Compound & System & Theory & Remark & Result \\
\hline
S_Ir at the Σ3 (111)[1-10] STGB in CsCl-type IrAl & 1 solute atom per 0.62 nm² & DFT-r2SCAN & not checked against measurements; the fracture surfaces are metastable & change in ideal work of separation per segregant atom, Rice-Wang thermodynamic model, segregant at its most favourable site on either fracture surface (negative if embrittling) -3.77 eV; Δ(2γ_int), solute at its most stable site on either fracture surface -0.97 J/m2; solute segregation energy to the free surface of IrAl, substitutional bulk reference, most favourable site on either fracture surface (negative favours segregation) -6.34 eV \\
Al at the Σ13 (510)[001] STGB in fcc Cu & 1 solute atom per 0.98 nm² & RPBE & only its sign in r2SCAN was checked against measurements & solute-induced change in the work of separation per solute atom in the Rice-Wang model, solute staying where cleavage leaves it (negative = embrittling) 0.17 eV \\
Ta segregant at the N-terminated Mo(110)/TiN(111) coincidence interface & one solute per 0.98 nm² of interface, lattice-matched at 14:13 surface cells with a 0.8° twist, mismatch strain of 0.2% and -2.7% taken up by TiN & DFT-PBEsol & the same calculation in r2SCAN missed its lab check; an idealized interface, with no sites tried inside the TiN; the fracture surfaces are metastable & solute-induced change in the work of separation per solute atom in the Rice-Wang model, solute on the Mo side after fracture (negative = embrittling) 0.47 eV \\
S at the Rh(111)/β-Si3N4(0001) coincidence interface & one solute per 1.56 nm² of interface, lattice-matched at 25:3 surface cells with a 30° twist, mismatch strain of 2% and 2% taken up by Si3N4 & RPBE & the same calculation in r2SCAN missed its lab check; an idealized interface, with no sites tried inside the Si3N4 & solute-induced change in the work of separation per solute atom in the Rice-Wang model, solute on the Rh side after fracture (negative = embrittling) -1.45 eV \\
C at the Σ7 (321)[-111] symmetric tilt grain boundary in fcc Rh & one solute atom per 0.81 nm² & DFT-PBEsol & only its sign in r2SCAN was checked against measurements & change in ideal work of separation per segregant atom, Rice-Wang thermodynamic model, segregant at its most favourable site on either fracture surface (negative if embrittling) -0.69 eV \\
Si on the Rh site at the coincidence interface between RhAl(110) and O-terminated α-quartz SiO2(0001) & one solute per 1.25 nm² of interface, lattice-matched at 10:6 surface cells with a 0° twist, mismatch strain of 0.9% and -1.1% taken up by SiO2 & RPBE & the same calculation in r2SCAN missed its lab check; an idealized interface, with no sites tried inside the SiO2; the partner has distorted; the conductor would break within itself first; the fracture surfaces are metastable; the bare oxygen-rich face may have a lower form & Rice-Wang ΔW_sep per solute, solute retained on the cleaved RhAl surface (< 0 embrittling) 1.23 eV \\
S substituting for Si at the coincidence interface of tetragonal WSi2(110) with Si-terminated 3C-SiC(111) & one solute per 0.71 nm² of interface, lattice-matched at 4:9 surface cells with a 0.2° twist, mismatch strain of -1.7% and -2.5% taken up by SiC & DFT-PBEsol & the same calculation in r2SCAN missed its lab check; an idealized interface, with no sites tried inside the SiC; includes a transfer of charge that parted faces wouldn't have & Rice-Wang ΔW_sep per solute, solute retained on the cleaved SiC surface (< 0 embrittling) -0.91 eV \\
S substituting for Co at the coincidence interface of Si-terminated CoSi2(111) with Si-terminated 3C-SiC(111) & one solute atom per 1.10 nm², matched at 9:13 surface cells, rotated by 13.9°, SiC strained by 1.5% and 1.5% & DFT-PBEsol & the same calculation in r2SCAN missed its lab check; an idealized interface, with no sites tried inside the SiC & Rice-Wang ΔW_sep per solute, solute retained on the cleaved CoSi2 surface (< 0 embrittling) -1.61 eV \\
P segregated to the coincidence interface between Ru(0001) and O-terminated alpha-quartz SiO2(0001) & one solute per 0.82 nm² of interface, lattice-matched at 13:4 surface cells with a 13.9° twist, mismatch strain of -0.9% and -0.9% taken up by SiO2 & DFT-r2SCAN & this method missed its lab check; an idealized interface, with no sites tried inside the SiO2; the fracture surfaces are metastable; the bare oxygen-rich face may have a lower form & solute-induced change in the work of separation per solute atom in the Rice-Wang model, solute on the Ru side after fracture (negative = embrittling) -0.40 eV; ΔW_sep per unit area, solute staying with the Ru slab on separation -0.08 J/m2 \\
S at the (11-23)[1-100] symmetric tilt grain boundary in hcp Ru & one solute atom per 0.83 nm² & DFT-PBEsol & only its sign in r2SCAN was checked against measurements & solute-induced change in the work of separation per solute atom in the Rice-Wang model, solute staying where cleavage leaves it (negative = embrittling) -2.44 eV \\
interstitial H at the (110) twin boundary in NiSi with the MnP structure & 1 solute atom per 0.68 nm² & RPBE & not checked against measurements; the fracture surfaces are metastable & solute-induced change in the work of separation per solute atom in the Rice-Wang model, solute staying where cleavage leaves it (negative = embrittling) -1.17 eV \\
Zn substituting for Al at the Σ5 (310)[001] symmetric tilt grain boundary in NiAl with the CsCl structure & 1 solute atom per 0.78 nm² & RPBE & not checked against measurements & change in ideal work of separation per segregant atom, Rice-Wang thermodynamic model, segregant at its most favourable site on either fracture surface (negative if embrittling) -0.28 eV \\
Al at the coincidence interface between Ru(0001) and β-Si3N4(0001) & one solute per 1.58 nm² of interface, lattice-matched at 25:3 surface cells with a 30° twist, mismatch strain of 2.6% and 2.6% taken up by Si3N4 & RPBE & the same calculation in r2SCAN missed its lab check; an idealized interface, with no sites tried inside the Si3N4; includes a transfer of charge that parted faces wouldn't have & Rice-Wang ΔW_sep per solute, solute retained on the cleaved Si3N4 surface (< 0 embrittling) 1.73 eV \\
Cu at the Ir(111)/β-Si3N4(0001) coincidence interface & one solute per 1.60 nm² of interface, lattice-matched at 25:3 surface cells with a 30° twist, mismatch strain of 3.2% and 3.2% taken up by Si3N4 & DFT-PBEsol & the same calculation in r2SCAN missed its lab check; an idealized interface, with no sites tried inside the Si3N4 & solute-induced change in the work of separation per solute atom in the Rice-Wang model, solute on the Ir side after fracture (negative = embrittling) 0.58 eV \\
Si_Al substitution at the CSL Σ3 (112)[1-10] symmetric tilt boundary in Al3Sc with the L1_2 structure & 1 solute atom per 1.64 nm² & DFT-r2SCAN & not checked against measurements; the host has moments that may be an artifact; the cut leaves faces that lie above the crystal's plain ones & change in ideal work of separation per segregant atom, Rice-Wang thermodynamic model, segregant at its most favourable site on either fracture surface (negative if embrittling) -0.27 eV; Δ(2γ_int), solute at its most stable site on either fracture surface -0.03 J/m2; solute segregation energy to the free surface of Al3Sc, substitutional bulk reference, most favourable site on either fracture surface (negative favours segregation) -0.93 eV \\
S-segregated Mo(110)/3C-SiC(111) coincidence interface, Si-terminated & one solute per 0.84 nm² of interface, lattice-matched at 6:5 surface cells with a 19.5° twist, mismatch strain of 2.3% and 0.2% taken up by SiC & RPBE & the same calculation in r2SCAN missed its lab check; an idealized interface, with no sites tried inside the SiC; includes a transfer of charge that parted faces wouldn't have & Rice-Wang ΔW_sep per solute, solute retained on the cleaved SiC surface (< 0 embrittling) -2.02 eV \\
Rh(111)/Si-terminated 3C-SiC(111) coincidence interface containing Al & one solute per 0.75 nm² of interface, lattice-matched at 4:3 surface cells with a 30° twist, mismatch strain of 0.7% and 0.7% taken up by SiC & DFT-PBEsol & the same calculation in r2SCAN missed its lab check; an idealized interface, with no sites tried inside the SiC; the conductor would break within itself first; includes a transfer of charge that parted faces wouldn't have & Rice-Wang ΔW_sep per solute, solute retained on the cleaved SiC surface (< 0 embrittling) 0.43 eV \\
Cl substituting for Al at the metastable Σ5 (310)[001] symmetric tilt grain boundary in θ-CuAl2 & 1 solute atom per 0.91 nm² & DFT-PBEsol & not checked against measurements; a lower structure may exist & solute-induced change in the work of separation per solute atom in the Rice-Wang model, solute staying where cleavage leaves it (negative = embrittling) -1.18 eV \\
P at the coincidence interface of Ir(111) with Ti-terminated TiN(111) & one solute atom per 1.02 nm², matched at 16:13 surface cells, rotated by 13.9°, TiN strained by 0.8% and 0.8% & RPBE & the same calculation in r2SCAN missed its lab check; an idealized interface, with no sites tried inside the TiN; the conductor would break within itself first & Rice-Wang ΔW_sep per solute, solute retained on the cleaved TiN surface (< 0 embrittling) -2.33 eV \\
O at the coherent interface of Cu(111) with two sheets of h-BN & one solute atom per 0.66 nm², matched at 1:1 surface cells, rotated by 0°, BN strained by 0.7% and 0.7% & rev-vdW-DF2 & the same calculation in r2SCAN missed its lab check; an idealized interface, with no sites tried inside the BN & solute-induced change in the work of separation per solute atom in the Rice-Wang model, solute on the Cu side after fracture (negative = embrittling) 0.12 eV \\
interstitial B solute at the symmetric tilt grain boundary of C11b MoSi2 with boundary plane (103) and tilt axis [010] & 1 solute atom per 0.99 nm² & RPBE & not checked against measurements & change in ideal work of separation per segregant atom, Rice-Wang thermodynamic model, segregant at its most favourable site on either fracture surface (negative if embrittling) -1.43 eV \\
tantalum at the Σ5 (210)[001] symmetric tilt grain boundary in bcc molybdenum & 1 solute atom per 0.89 nm² & DFT-r2SCAN & only its sign was checked against measurements & change in ideal work of separation per segregant atom, Rice-Wang thermodynamic model, segregant at its most favourable site on either fracture surface (negative if embrittling) 0.11 eV; Δ(2γ_int), solute at its most stable site on either fracture surface 0.02 J/m2 \\
interstitial O at the Σ9 (221)[1-10] STGB in RuAl (CsCl type) & 1 solute atom per 0.80 nm² & DFT-r2SCAN & not checked against measurements & change in ideal work of separation per segregant atom, Rice-Wang thermodynamic model, segregant at its most favourable site on either fracture surface (negative if embrittling) -0.86 eV; Δ(2γ_int), solute at its most stable site on either fracture surface -0.17 J/m2; E(solute at its most stable site on either fracture surface) − E(solute on an interstitial site in bulk RuAl) -2.15 eV \\
interfacial Al in the Ir(111)/bcc-Ta(110) coincidence-lattice supercell & areal solute density 1/0.77 nm⁻², commensurate 6:5 surface cells, θ = 19.5°, ε(Ta) = 0.8%, -1.3% & DFT-PBEsol & the same calculation in r2SCAN missed its lab check; an idealized interface, with no sites tried inside the Ta; the conductor would break within itself first & solute-induced change in the work of separation per solute atom in the Rice-Wang model, solute on the Ta side after fracture (negative = embrittling) 1.44 eV \\
Al substituting for Ti at the coincidence interface of C54 TiSi2(001) with Ru(0001) & one solute per 0.79 nm² of interface, 1:3 commensurate surface cells, twist angle 29.9°, in-plane strains of 2% and 1.4% in Ru, axes chosen so that a < b < c & DFT-PBEsol & the same calculation in r2SCAN missed its lab check; an idealized interface, with no sites tried inside the Ru; the conductor would break within itself first & Rice-Wang ΔW_sep per solute, solute retained on the cleaved TiSi2 surface (< 0 embrittling) -0.34 eV \\
S substituting for Co at the coincidence interface of Si-terminated CoSi2(111) with two sheets of graphene & solute density one per 1.10 nm², 3:7 coincidence cell, 10.9° rotation, graphene strained by 0.1% and 0.1% & RPBE+D4 & the same calculation in r2SCAN missed its lab check; an idealized interface, with no sites tried inside the graphene & Rice-Wang strengthening energy per solute atom (negative if embrittling) with the solute on the graphene fracture surface 4.46 eV \\
P at the Sc site in the (111)-oriented Al3Sc/TiN coincidence-lattice interface with Ti-terminated TiN & one solute per 0.87 nm² of interface, lattice-matched at 1:4 surface cells with a 0° twist, mismatch strain of -3.4% and -3.4% taken up by TiN & DFT-PBEsol & the same calculation in r2SCAN missed its lab check; an idealized interface, with no sites tried inside the TiN; the conductor would break within itself first & Rice-Wang ΔW_sep per solute, solute retained on the cleaved Al3Sc surface (< 0 embrittling) 1.02 eV \\
N at the coincidence interface of Ir(111) with O-terminated α-quartz SiO2(0001) & one solute atom per 0.83 nm², matched at 13:4 surface cells, rotated by 13.9°, SiO2 strained by -0.4% and -0.4% & DFT-PBEsol & the same calculation in r2SCAN missed its lab check; an idealized interface, with no sites tried inside the SiO2; the partner has distorted; the fracture surfaces are metastable; the bare oxygen-rich face may have a lower form & solute-induced change in the work of separation per solute atom in the Rice-Wang model, solute on the Ir side after fracture (negative = embrittling) -1.18 eV \\
interfacial S at coincident Cu(001)/TiN(001) & one solute per 0.83 nm² of interface, lattice-matched at 13:9 surface cells with a 33.7° twist, mismatch strain of 1.5% and 1.5% taken up by TiN & RPBE & the same calculation in r2SCAN missed its lab check; an idealized interface, with no sites tried inside the TiN & solute-induced change in the work of separation per solute atom in the Rice-Wang model, solute on the Cu side after fracture (negative = embrittling) -1.75 eV \\
interfacial P in the Rh(111)/Ta-TaN(0001) coincidence interface (Ta-terminated TaN, WC structure type) & one solute per 1.00 nm² of interface, lattice-matched at 16:13 surface cells with a 13.9° twist, mismatch strain of 1.5% and 1.5% taken up by TaN & DFT-r2SCAN & this method missed its lab check; an idealized interface, with no sites tried inside the TaN; the host has moments that may be an artifact; the conductor would break within itself first & Rice-Wang ΔW_sep per solute, solute retained on the cleaved TaN surface (< 0 embrittling) -1.70 eV; ΔW_sep (solute on the TaN fracture surface) -0.27 J/m2 \\
Al at the coincidence interface of Rh(111) with Ti-terminated TiN(111) & one solute atom per 1.00 nm², matched at 16:13 surface cells, rotated by 13.9°, TiN strained by -0.4% and -0.4% & DFT-r2SCAN & this method missed its lab check; an idealized interface, with no sites tried inside the TiN; the conductor would break within itself first & Rice-Wang ΔW_sep per solute, solute retained on the cleaved TiN surface (< 0 embrittling) 2.00 eV; ΔW_sep (solute on the TiN fracture surface) 0.32 J/m2 \\
Cu substituting for Co at the coincidence interface of Si-terminated CoSi2(111) with Ti(0001) & one solute atom per 0.86 nm², matched at 7:12 surface cells, rotated by 10.9°, Ti strained by -2.2% and -2.2% & DFT-PBEsol & the same calculation in r2SCAN missed its lab check; an idealized interface, with no sites tried inside the Ti; the partner has distorted; the fracture surfaces are metastable; the interface was relaxed in a higher electronic state; the conductor would break within itself first & Rice-Wang ΔW_sep per solute, solute retained on the cleaved CoSi2 surface (< 0 embrittling) -0.46 eV \\